Computed values

compound  symmetry  system  functional  remark  result
trigonal BeZn₂Te₃  P3m1, #156  -  LDA  -  calculated energy band gap 1.51 eV
tetragonal Sr₄CoAu  P4/mmm, #123  -  MACE-MPA-0 (machine-learned potential)  -  lowest optical-branch frequency at the BZ center (negative for an imaginary mode) 12.36 cm-1
trigonal NaCu₃SSe  P3m1, #156  -  r2SCAN  -  effective mass of electrons 0.28 m_e
orthorhombic TaWCN  Pmn2₁, #31  -  PBEsol  -  room-temperature resistivity 29.9 μΩ cm
monoclinic ordered Hf₀.₅Zr₀.₅MoSi  Cm, #8  -  r2SCAN+SOC  -  formation energy -0.55 eV per atom
antifluorite Mg₂Ge  -  -  WC  -  mean atomic volume 21.9 Å³/atom
hexagonal RbAgS  P6̄m2, #187  -  HSE06  -  calculated energy band gap 1.27 eV
MoIr3  P63/mmc  +2.4% biaxial strain in the (11-20) plane  LDA  -  calculated energy band gap 0.00 eV
orthorhombic ordered Mg₀.₅Zn₀.₅O  Pmc2₁, #26  -  PET-MAD-S 1.6 (machine-learned potential)  -  direction-averaged lattice contribution to the thermal conductivity at 300 K 32.50 W/(m K); mean κ_lat of the monoisotopic crystal at T = 300 K 34.91 W/(m K)
trigonal Al₆N₂P₃As  P3m1, #156  -  PBEsol  -  formation energy -0.54 eV per atom
SnHg2ZnTe4  P3m1  -  r2SCAN  -  crystallographic density D_x 6.341 g/cc; nearest-neighbor distance averaged over all atoms 2.797 Å; unit-cell parameter a 4.517 Å; unit-cell parameter c 16.24 Å; ⟨d_NN⟩ (Sn site, 4-fold coordination) 3.127 Å
orthorhombic WRh₃Al₄  Pmmm, #47  -  SevenNet-l3i5 (machine-learned potential)  -  modulus of rigidity (Hill average) 61.61 GPa; VRH-averaged elastic modulus E 167.9 GPa; isotropic Poisson ratio (VRH) 0.363; aggregate compressional wave velocity V_P 5.680 km s⁻¹; transverse elastic wave velocity in the polycrystal 2.635 km s⁻¹; Debye temperature (elastic) 366.2 K
Cd2MnS3  P63mc  +2% biaxial strain in the (11-20) plane  PBE0  not the ground state  calculated energy band gap 2.51 eV
tetragonal BaCu₂Te₂  I4/mmm, #139  -  HSE06  -  formation energy -0.91 eV per atom
rhombohedral MnRu₂Al  R3̄m, #166  -  MS2  -  mean density of states in a window of roughly ±0.4 eV centred on E_F 0.350 states/eV per atom; largest local magnetic moment (spin contribution) 2.232 μ_B
Zr3Al3Si2C4  P-3m1  -  r2SCAN  -  calculated energy band gap 0.00 eV